First-principles data

Crystal, Symmetry, Case, Method, Remark, Result, expt.
InAlNSb, P3m1, -, BEEF-vdW, -, DOS within ~0.2 eV of E_F 0.213 states/eV per atom, -
MgHfPtZn, P42/mmc, biaxially strained by +3.6% in the (001) plane, PBEsol, -, DOS within ~0.2 eV of E_F 0.432 states/eV per atom; mean biaxial stress (tension positive) 3.814 GPa, -
In3B2NAs4, Imm2, -, r²SCAN, -, DOS within ~0.2 eV of E_F 0.157 states/eV per atom, -
TiZr3Pt4, Pmmm, -, vdW-DF3-opt2, -, DOS within ~0.2 eV of E_F 1.019 states/eV per atom, -
MnNiSi4, P4/mmm, -, WC, -, DOS within ~0.2 eV of E_F 0.457 states/eV per atom, -
MoMnRuZn, F-43m, -, r²SCAN, -, DOS within ~0.2 eV of E_F 0.854 states/eV per atom; mean Fermi velocity ⟨v_F⟩ 2.905 10⁵ m/s; spin polarization near E_F 24.09 %; largest local magnetic moment (spin contribution) 3.644 μB, -
HfFeRhIn, F-43m, -, PBEsol, -, DOS within ~0.2 eV of E_F 0.226 states/eV per atom; mean Fermi velocity ⟨v_F⟩ 2.815 10⁵ m/s; Voigt–Reuss–Hill shear modulus 95.40 GPa; Young's modulus (Voigt–Reuss–Hill average) 245.4 GPa; C11 301.4 GPa; C12 136.0 GPa, -
CrV2MoN4, P-3m1, biaxially strained by +2% in the (0001) plane, TPSS, -, DOS within ~0.2 eV of E_F 0.390 states/eV per atom, -
NpAsS, P4/nmm, -, r²SCAN, -, DOS within ~0.2 eV of E_F 0.537 states/eV per atom; spin polarization near E_F 68.94 %; largest local magnetic moment (spin contribution) 3.546 μB, -
BaPd5, P6/mmm, -, LDA (VWN), -, DOS within ~0.2 eV of E_F 0.968 states/eV per atom, -
Ir2PdSi2, P4/mbm, -, rMS-RPBEl, -, DOS within ~0.2 eV of E_F 0.336 states/eV per atom, -
CoAgSn6, R-3, -, PBEsol, -, DOS within ~0.2 eV of E_F 0.496 states/eV per atom, -
Mn3Sn, Pm-3n, -, mTASK, not the ground state, DOS within ~0.2 eV of E_F 0.418 states/eV per atom; spin polarization near E_F 15.63 %; largest local magnetic moment (spin contribution) 4.105 μB, "Mn3Sn (phase not stated): ordered moment 3 μB (for Mn, approximate, non-collinear 120 degree order)"
IrRu7, Fm-3m, -, PBEsol, -, DOS within ~0.2 eV of E_F 0.978 states/eV per atom, -
NiAs-type ScTe, -, "uniaxially strained by -2.4% along [11-20], zero transverse strain", MS2, -, DOS within ~0.2 eV of E_F 0.741 states/eV per atom; E_strain 5.329 meV/atom; axial stress under uniaxial loading (tensile positive) -2.385 GPa, -
PdAg, Pmmn, -, MS1, "doubtful: the average over energy may be far from the value at the Fermi level itself, and can even change the other way", DOS within ~0.2 eV of E_F 0.665 states/eV per atom, -
AuSnSb, P3m1, -, r²SCAN, -, DOS within ~0.2 eV of E_F 0.424 states/eV per atom; mean Fermi velocity ⟨v_F⟩ 11.48 10⁵ m/s; Voigt–Reuss–Hill shear modulus 16.72 GPa; Young's modulus (Voigt–Reuss–Hill average) 45.63 GPa; VRH Poisson's ratio 0.364; longitudinal wave velocity of the polycrystalline aggregate 2.846 km s⁻¹, -
LaNiO3, R-3c, biaxially strained by -1.5% in the (0001) plane, vdW-DF3-opt1, -, DOS within ~0.2 eV of E_F 0.387 states/eV per atom, -
Sr6IrO, P-31m, -, vdW-DF3-opt2, -, DOS within ~0.2 eV of E_F 0.666 states/eV per atom, -
Sc4AsS4, C2/m, +4.5% uniaxial strain along [100], vdW-DF3-opt2, -, DOS within ~0.2 eV of E_F 0.291 states/eV per atom, -
Sc5Sb, Cmmm, at 2 GPa, r²SCAN, -, DOS within ~0.2 eV of E_F 1.478 states/eV per atom, -
TaRhCu4, F-43m, -, LDA, -, DOS within ~0.2 eV of E_F 0.335 states/eV per atom, -
TiMnSb, P4/nmm, -, r²SCAN, -, DOS within ~0.2 eV of E_F 0.455 states/eV per atom, -
CuAgIrBr6, R3, +1.2% biaxial strain in the (0001) plane, rVV10, -, DOS within ~0.2 eV of E_F 0.891 states/eV per atom; E_strain 1.632 meV/atom; mean biaxial stress (tension positive) 0.835 GPa, -